Calculated properties

With r²SCAN, we obtain for NdCu2Al (space group P63/mmc) (remark: 4f levels left out) a theoretical energy gap E_g of the lithium-filled host of 0.00 eV.